According to hybrid DFT (HSE06), Cu5RuAl6 in Cmmm has a near-Fermi-level density of states (DOS, window half-width ≈ 0.4 eV) of 0.196 states/eV per atom, a Voigt–Reuss–Hill shear modulus of 60.94 GPa, a Young's modulus (Voigt–Reuss–Hill average) of 159.2 GPa, a Voigt-Reuss-Hill Poisson ratio ν_VRH of 0.306, a longitudinal acoustic velocity (polycrystalline average) of 5.982 km/s and an isotropic aggregate VS of 3.160 km/s.
According to DFT-PBEsol, Co10NiPtAl4 in Imm2 (-1.5% uniaxial strain along [100]) has a near-Fermi-level density of states (DOS, window half-width ≈ 0.4 eV) of 1.207 states/eV per atom, a degree of spin polarisation around EF of -61.79 %, a max. atomic spin moment ms of 1.343 μ_B, a strain energy of 1.783 meV/atom and a longitudinal stress in uniaxial tension (+) or compression (−) of -3.415 GPa.